We ran PBE on the point defect I(Cl) in TlCl (Fm3̄m) (1/16 substitution) and found that its lattice parameter along the a axis is 6.573 Å, its average distance from the dopant site to its 6 nearest neighbors is 3.428 Å and its ΔV_atom/V_atom is 2.078 %.

When the (100) facet of CaAg₂P₂ (I4/mmm) (4.2 Å thick film) is calculated with PBE (remark: doubtful), the electronic DOS in a window of about ±0.2 eV centered on the Fermi energy is 0.287 states/eV per atom.

When the (100) facet of tetragonal HfO₂ (10.7 Å thick film) is calculated with PBE0@PBE, the calculated band-gap energy is 6.29 eV. Experiment gives bulk HfO2 (phase not stated) a band gap of 5.65 eV (indirect).

When the (0001) surface of beta-Si3N4 (P63/m) (4.4 Å film) is calculated with r2SCAN+D3(BJ), the E_vac − E_VBM is 6.00 eV.

When the point defect P(Se) (site 3 of 3) in W₃MoSe₆Te₂ (Pmm2) (1/12 substitution) is calculated with LDA (remark: doubtful), the calculated largest gap near E_F is 0.499 eV.

We ran PBEsol on the (001) surface of HfNbN2 (Pmmn) (10.5 Å film) and found that its mean nearest-neighbour (NN) spacing is 2.176 Å, its geometric slab thickness excluding atomic radii is 9.193 Å and its closest atom–atom distance is 2.147 Å.

We ran PBEsol on HfZrSn₂Se₈ (C2) (remark: doubtful) and found that its orientationally averaged effective hole mass (harmonic average) is 0.632 m₀.

We ran PBEsol on LaAc (P4/mmm) (remark: doubtful: the cell and its end members may not have kept one structure) and found that its mixing enthalpy (reference states: Ac and La, both in space group Fm3̄m) is 9.019 meV per atom.

We ran PBEsol on MgCd₂ZnSe₄ (I4̄) and found that its average electron effective mass is 0.10 m₀.

When VMoWNbO₈ (Pmmm) is calculated with r2SCAN (remark: doubtful), the electronic DOS in a window of about ±0.4 eV centered on the Fermi energy is 0.549 states/eV per atom.

When the point defect In(Al)⁰ (site 2 of 2) in InGaAl₂Se₆ (R3) (40 atoms/cell) is calculated with PBEsol (remark: doubtful), the electronic DOS in a window of about ±0.4 eV centered on the Fermi energy is 0.026 states/eV per atom.

We ran SCAN on zinc-blende GaSb and found that its volume is 28.6 Å3/atom.

We ran PBE+rVV10L on AlIn₂GaP₃As (Cm) (remark: doubtful: it includes the strain energy of another functional's geometry) and found that its heat of formation is -0.32 eV/atom.

We ran PBE on the (110) facet of InN (F4̄3m) (5.4 Å thick film) and found that its conduction band minimum below the vacuum level is 4.54 eV. When InN (P63mc) is measured, the electron affinity is 5.7 eV.

When the (010) facet of orthorhombic BaCl₂ (7.0 Å thick film) is calculated with r2SCAN, the E_surf is 0.35 J m-2.

When the point defect P(Se) (next to 3 Sn) in HfSn₃Se₈ (R3̄m) (1/16 substitution) is calculated with r2SCAN+rVV10 (remark: doubtful), the electronic DOS in a window of about ±0.4 eV centered on the Fermi energy is 0.245 states/eV per atom.